First-principles data

According to LAK, interstitial O in a stack of monoclinic HfO2(001) between Ti3AlC(001) electrodes (4.1 Å inside the electrode from interface 1, 7.5×10¹³ per cm²) (remark: one site in one model; not checked against measurements) has a ΔEf at the gate-electrode Fermi level, O2 molecules as reference of -3.85 eV.